Formula; Space group; System; measured; Method; Remark; Result
orthorhombic WPtPd; Imm2, #44; -; -; DFT (PBE); -; "electronic density of states near the Fermi level (within about 0.2 eV) 0.560 states/eV per atom; average electron speed at the Fermi level 5.130 10⁵ m/s"
(001) baddeleyite-type TiO2 surface; -; 5.0 Å thick layer; TiO2 (rutile, P42/mnm): mean surface energy = 2.2 J/m² (anhydrous surface); SevenNet-0 (machine-learned potential); -; specific surface energy 0.47 J/m2
Ni2GaSb; Pmn21; (100) surface, 3.7 Å film; -; PET-OMat-S (machine-learned potential); -; specific surface energy 0.91 J/m2
(010) orthorhombic CaTi2O5 surface; Pmmn, #59; 11.8 Å thick layer; -; MACE-MPA-0 (machine-learned potential); -; specific surface energy 0.63 J/m2
trigonal Sn3GeS2Se6; P-3m1, #164; neutral hydrogen interstitial, relative to the pure elements, supercell of 36 atoms; -; PBE+D3(BJ); -; formation enthalpy 0.45 eV
NiPSeS2; -; isolated sheet; -; DFT (PBE); not the ground state; valence band maximum below the vacuum level 5.11 eV
Mg3P2; P-3m1; (11-20) surface, 8.3 Å film; -; HSE06@PBE; -; EA 3.13 eV
Hf2Zr3S10; -; chlorine at the sulfur position (site 2 of 5) in a sheet, 1 out of 20; -; DFT (PBE); -; electron work function 5.15 eV
rhombohedral InAl2GaO6; R3, #146; -; -; PBE+D3; -; electron band mass 0.29 mₑ
AgCu2Sn; Pmmn; (100) surface, 6.6 Å film; -; PET-MAD-S 1.6 (machine-learned potential); -; specific surface energy 0.91 J/m2
(110) cubic TiCo2Mn surface; Fm-3m, #225; 8.0 Å thick layer; -; RPBE; doubtful: it includes the strain energy of another functional's geometry; specific surface energy 1.90 J/m2
(100) orthorhombic CaRuO3 surface; Pnma, #62; 11.1 Å thick layer; -; DFT (PBEsol); -; magnetic moment 0.30 μB/atom